Computed values

Formula & Symmetry & System & Functional & Remark & Result \\
\hline
L12 Pt3Ag & Pm-3m & r2SCAN structure & LAK + Boltzmann transport with a constant relaxation time & the same calculation in r2SCAN missed its lab check on Hall coefficients for a constant mean free path & ordinary Hall effect (OHE) coefficient at 295 K (weak field, negative for electrons) -2.08 ×10⁻¹⁰ m³/C \\
Ni$_2$Lu Laves phase & Fd$\bar{3}$m, cubic & cell and coordinates from the r²SCAN meta-GGA & r2SCAN + Boltzmann transport with a constant relaxation time & this method missed its lab check on Hall coefficients for a constant mean free path & ordinary Hall effect (OHE) coefficient at 295 K (weak field, negative for electrons) 2.90 ×10⁻¹⁰ m³/C \\
Ir$_4$Ba$_3$Ge$_{16}$ & I4/mmm, tetragonal & cell and coordinates from the r²SCAN meta-GGA & LAK + Boltzmann transport with a constant mean free path & the same calculation in r2SCAN missed its lab check; a component's sign depends on the scattering that is assumed & ordinary Hall coefficient for B ∥ a and ω$_{cτ}$ ≪ 1 at 295 K (R$_H$ < 0 for electrons) 1.71 ×10⁻¹⁰ m³/C; low-field ordinary Hall coefficient R$_H$ at 295 K for B ∥ c -3.52 ×10⁻¹⁰ m³/C; low-field ordinary Hall constant at 295 K, averaged over field directions (positive if hole-like) -0.032 ×10⁻¹⁰ m³/C \\
Pt$_2$Li & Fd$\bar{3}$m, cubic & cell and coordinates from the r²SCAN meta-GGA & HSE06 + Boltzmann transport with a constant mean free path & the same calculation in r2SCAN missed its lab check & ordinary Hall effect (OHE) coefficient at 295 K (weak field, negative for electrons) 1.78 ×10⁻¹⁰ m³/C \\
hcp Pb & P6$_3$/mmc, hexagonal & cell and coordinates from the r²SCAN meta-GGA & r2SCAN + Boltzmann transport with a constant mean free path & this method missed its lab check; a component's sign depends on the scattering that is assumed; the bands' parts of the mean Hall coefficient nearly cancel, so unequal scattering could change even its sign & ordinary Hall coefficient for B ∥ a and ω$_{cτ}$ ≪ 1 at 295 K (R$_H$ < 0 for electrons) -0.030 ×10⁻¹⁰ m³/C; low-field ordinary Hall coefficient R$_H$ at 295 K for B ∥ c 0.874 ×10⁻¹⁰ m³/C; low-field ordinary Hall constant at 295 K, averaged over field directions (positive if hole-like) 0.272 ×10⁻¹⁰ m³/C \\
Au$_4$Ca$_3$ & R$\bar{3}$, rhombohedral & cell and coordinates from the r²SCAN meta-GGA & LAK + Boltzmann transport with a constant relaxation time & the same calculation in r2SCAN missed its lab check on Hall coefficients for a constant mean free path & ordinary Hall coefficient for B ∥ a and ω$_{cτ}$ ≪ 1 at 295 K (R$_H$ < 0 for electrons) -2.28 ×10⁻¹⁰ m³/C; low-field ordinary Hall coefficient R$_H$ at 295 K for B ∥ c -4.54 ×10⁻¹⁰ m³/C; low-field ordinary Hall constant at 295 K, averaged over field directions (positive if hole-like) -3.03 ×10⁻¹⁰ m³/C \\
L11 AgSbTe$_2$ & - & cell and coordinates from the r²SCAN meta-GGA & LAK + Boltzmann transport with a constant relaxation time & the same calculation in r2SCAN missed its lab check on Hall coefficients for a constant mean free path; without dispersion, so weakly bound layers or chains may lie too far apart; the lattice has imaginary phonons at 295 K in one or more functionals; the mean Hall coefficient's sign depends on the scattering that is assumed & ordinary Hall coefficient for B ∥ a and ω$_{cτ}$ ≪ 1 at 295 K (R$_H$ < 0 for electrons) -22.0 ×10⁻¹⁰ m³/C; low-field ordinary Hall coefficient R$_H$ at 295 K for B ∥ c -12.0 ×10⁻¹⁰ m³/C; low-field ordinary Hall constant at 295 K, averaged over field directions (positive if hole-like) -18.6 ×10⁻¹⁰ m³/C \\
PdAsSe & P2$_1$3, cubic & cell and coordinates from the r²SCAN meta-GGA & LAK + Boltzmann transport with a constant mean free path & the same calculation in r2SCAN missed its lab check; the mean Hall coefficient's sign depends on the scattering that is assumed & ordinary Hall effect (OHE) coefficient at 295 K (weak field, negative for electrons) 2.91 ×10⁻¹⁰ m³/C \\
AlPd$_5$I$_2$ & I4/mmm, tetragonal & cell and coordinates from the r²SCAN meta-GGA & HSE06 + Boltzmann transport with a constant relaxation time & the same calculation in r2SCAN missed its lab check on Hall coefficients for a constant mean free path; without dispersion, so weakly bound layers or chains may lie too far apart; so anisotropic that a polycrystal's value can lie far from the mean & ordinary Hall coefficient for B ∥ a and ω$_{cτ}$ ≪ 1 at 295 K (R$_H$ < 0 for electrons) 2.41 ×10⁻¹⁰ m³/C; low-field ordinary Hall coefficient R$_H$ at 295 K for B ∥ c 0.637 ×10⁻¹⁰ m³/C; low-field ordinary Hall constant at 295 K, averaged over field directions (positive if hole-like) 1.82 ×10⁻¹⁰ m³/C \\
Hg$_2$Ca & P6/mmm, hexagonal & cell and coordinates from the r²SCAN meta-GGA & PBEsol + Boltzmann transport with a constant mean free path & the same calculation in r2SCAN missed its lab check & ordinary Hall coefficient for B ∥ a and ω$_{cτ}$ ≪ 1 at 295 K (R$_H$ < 0 for electrons) -0.346 ×10⁻¹⁰ m³/C; low-field ordinary Hall coefficient R$_H$ at 295 K for B ∥ c 8.18 ×10⁻¹⁰ m³/C; low-field ordinary Hall constant at 295 K, averaged over field directions (positive if hole-like) 2.50 ×10⁻¹⁰ m³/C \\
full-Heusler SnPt$_2$Sc & - & cell and coordinates from the r²SCAN meta-GGA & r2SCAN + spin-orbit coupling + Boltzmann transport with a constant relaxation time & the same calculation in r2SCAN missed its lab check on Hall coefficients for a constant mean free path; the lattice has imaginary phonons at 295 K in one or more functionals & ordinary Hall effect (OHE) coefficient at 295 K (weak field, negative for electrons) 0.776 ×10⁻¹⁰ m³/C \\
LiGe & I41/a & r2SCAN structure & HSE06 + Boltzmann transport with a constant mean free path & the same calculation in r2SCAN missed its lab check; its Fermi surface is small, so slight doping could change this greatly; a component's sign depends on the scattering that is assumed & ordinary Hall coefficient for B ∥ a and ω$_{cτ}$ ≪ 1 at 295 K (R$_H$ < 0 for electrons) -89.5 ×10⁻¹⁰ m³/C; low-field ordinary Hall coefficient R$_H$ at 295 K for B ∥ c -103 ×10⁻¹⁰ m³/C; low-field ordinary Hall constant at 295 K, averaged over field directions (positive if hole-like) -94.0 ×10⁻¹⁰ m³/C \\